Computed values

CHCHCHCH(a) → CHCHCHC(a) + H(a) on the Mo(110) facet
functional: rev-vdW-DF2
remark: this method missed its lab check
activation energy from the adsorbed reactant: 0.52 eV